Calculated properties

We ran rev-vdW-DF2//r²SCAN+rVV10 on the reaction O-Co(C5H5)* + H2 → O-CoH* + CpH (co-reactant's ligand exchange; following O-H* + CoCp2 → O-Co(C5H5)* + CpH; the grafted Co is bonded to one O and one OH of the surface) on α-cristobalite SiO2(101) with 4.9 single silanols per nm² (1.63 nm² cell) (remark: r2SCAN+rVV10 missed its lab check on barriers; a spin crossing wasn't calculated; its electronic state is in doubt; the reference surface isn't in its lowest form) and found that its transition-state energy (relative to the separated reactants) is 0.24 eV.